DFT results

formula, case, theory, remark, result
BF adsorbed on Mo(321), -, rev-vdW-DF2, this method missed its lab check, "formation energy (against BH3(g), HF(g) and H2(g)) -2.80 eV"
clean (-111)-oriented monoclinic HfO2 surface, "Xe atom (bonded to Hf of the surface) of reacted XeF2 (split into Xe (on Hf) and 2 × F (on Hf)), adsorbed at a surface density of 0.76 × 10¹⁴ per cm²", r2SCAN ΔSCF on r2SCAN+rVV10 geometries, "its lab check passed, but had no case like this; other products may be lower", "core-level Xe 3d5/2 binding energy (from the vacuum level of the adsorbate-free surface, calibrated to one measured line) 675.82 eV"